First-principles data

- Al-decorated (0001) Σ7 twist GB in HCP Ru, dopant on Ru site, 0.75 dopant atoms/nm²: DFT (r2SCAN) shortest Al-Ru distance 2.57 Å, Bader charge of the Al solute 1.95 e, expansion normal to the boundary, relative to the clean one 0.00 Å